Simulation summary

trigonal CsAgPdF6 (space group P312, No. 149) / r²SCAN / E_hull 39 meV atom⁻¹ / E_coh 3.29 eV/atom / mass per unit volume 4.09 g/cm³